{"formula": "I4/mmm In(110) on I4/mmm Sr4As2O(001)", "xc": "r²SCAN+rVV10 with HSE06 band edges", "remark": "this method failed a lab check: a barrier's change between two metals on one substrate", "n-type Schottky barrier height [eV]": 0.587, "p-type Schottky barrier height [eV]": 1.16}
{"formula": "HgCdO2(010) covered by tantalum hemicarbide (01-11)", "xc": "r²SCAN+rVV10 with HSE06 band edges", "remark": "this method failed a lab check: a barrier's change between two metals on one substrate", "n-type Schottky barrier height [eV]": -0.234, "p-type Schottky barrier height [eV]": 2.08}
{"formula": "platinum(001) on an orthorhombic perovskite-structured calcium titanate (100) substrate", "xc": "r²SCAN+rVV10 with HSE06 band edges", "n-type Schottky barrier height [eV]": 0.728}
{"formula": "P-6m2 LiPd(10-11) on P63mc AlN(11-20)", "xc": "r²SCAN+rVV10 with HSE06 band edges", "remark": "this method failed a lab check: a barrier's change between two metals on one substrate", "n-type Schottky barrier height [eV]": 2.83, "p-type Schottky barrier height [eV]": 2.81}